When a Cr-for-Al substitution in alpha2-Ti₃Al (1 in every 6 substituted) is calculated with PET-OMat-S (machine-learned potential), the substitution energy is 1.84 eV. When a Nb-for-Sn substitution (next to 4 S and 2 Te) in a sheet of ordered SnS₁.₅Te₀.₅ (1 in every 12 substituted) is calculated with DFT-HSE06 (remark: doubtful: it includes the strain energy of another functional's geometry), the substitution energy is -0.97 eV. When a Rh-for-Ir substitution (next to 6 Al, 4 Ir, 2 Ru and 2 Ti) in Ti₂Ru₃Ir₃Al₄ (Imm2) (1 in every 6 substituted) is calculated with optB88-vdW (remark: doubtful: it includes the strain energy of another functional's geometry), the substitution energy is -0.16 eV. When a Zn-for-Ir substitution in Mn₂IrCo₂PtAl₂ (P4̄m2) (1 in every 4 substituted) is calculated with PET-OMat-S (machine-learned potential), the substitution energy is 1.40 eV.